Simulation summary

Task: estimate the PBEsol result for triclinic La₃Rh₂In₃ [P-1].
Answer: density of states within about 0.4 eV of the Fermi level 0.582 states/eV per atom

Task: estimate the r2SCAN result for Y-site Sc in trigonal YIrZn [P31m] (1 out of 9).
Answer: density of states within about 0.4 eV of the Fermi level 0.452 states/eV per atom

Q: What does rMS-RPBEl give for Ir-site Pd (next to 12 Ir) in hexagonal Ir₃Co [P-6m2] (1 out of 27)?
A: The density of states within about 0.4 eV of the Fermi level is 1.083 states/eV per atom, the spin polarisation near the Fermi level is 1.72 %, the net spin moment of the cell is 19.68 μB and the largest spin moment on one atom is 1.957 μB.

Q: What does mBEEF give for the neutral Ni vacancy (next to 4 Al, 3 Ni and 4 Ta) in monoclinic Ta₂NbNi₃Al₆ [Cm] (supercell of 36 atoms)?
A: The density of states within about 0.4 eV of the Fermi level is 0.635 states/eV per atom.

Q: What does r²SCAN+SOC give for Al-site Cd in trigonal AuAl [P-31m] (1 out of 18)?
A: The density of states within about 0.4 eV of the Fermi level is 0.214 states/eV per atom.

Task: estimate the MS-B86bl result for Al-site Sn in monoclinic LaNiAl [P2₁/c] (1 out of 8).
Answer: density of states within about 0.4 eV of the Fermi level 0.583 states/eV per atom

Q: What does HSE06 give for Ge-site Zn in hexagonal Mo₄GaGeC₂ [P-6m2] (1 out of 4)?
A: The density of states within about 0.4 eV of the Fermi level is 0.408 states/eV per atom.

Q: What does HSE06 give for Al-site Zn (10-fold site) in tau4-FeAl₃Si₂ [Pbcn] (1 out of 12)?
A: The density of states within about 0.4 eV of the Fermi level is 0.211 states/eV per atom.